DFT results

Crystal  Symmetry  Method  Remark  Alloy formation energy referenced to the I41/amd phases of tin and germanium [meV atom⁻¹]
ordered Sn0.125Ge0.875  I-42m  LDA  doubtful: it includes the strain energy of another functional's geometry  17.77